r²SCAN molecular dynamics gives the recoil ejection of SiH2 from the surface of Si0.5Ge0.5(100)-(2×1):H surface (initially one H per dimer atom) with HCl added at a coverage of 0.8 nm⁻² (6.202 eV of recoil energy imparted along the outward normal to the entire SiH2 moiety, attached via 2 Si–Si bonds with its Si lying 1.84 Å beneath the topmost atom, 1.22 nm² simulation cell, 0 K, single run) a spin magnetic moment within the atom-centered spheres of the SiH2 at 153.81 fs into the trajectory of 0.00 Bohr magnetons and a spin magnetic moment within the atom-centered spheres of the SiH2 at 197.81 fs into the trajectory of 0.00 Bohr magnetons.

r²SCAN molecular dynamics predicts that the recoil ejection of SiH2 from the surface of (100)-oriented Si (2×1 reconstruction, starting termination of one H per dimer atom, subsequent HCl uptake of 1.7 nm⁻²) (6.457 eV of recoil energy imparted along the outward normal to the entire SiH2 moiety, attached via 2 Si–Si bonds with its Si lying 1.82 Å beneath the topmost atom, 1.18 nm² simulation cell, 0 K, single run) has a spin magnetic moment within the atom-centered spheres of the SiH2 at 8.46 fs into the trajectory of 0.00 Bohr magnetons, a spin magnetic moment within the atom-centered spheres of the SiH2 at 18.2 fs into the trajectory of 0.00 Bohr magnetons, a spin magnetic moment within the atom-centered spheres of the SiH2 at 29.19 fs into the trajectory of 0.00 Bohr magnetons, a spin magnetic moment within the atom-centered spheres of the SiH2 at 47.46 fs into the trajectory of 0.00 Bohr magnetons, a spin magnetic moment within the atom-centered spheres of the SiH2 at 83.46 fs into the trajectory of 0.00 Bohr magnetons and a spin magnetic moment within the atom-centered spheres of the SiH2 at 141.5 fs into the trajectory of 0.00 Bohr magnetons.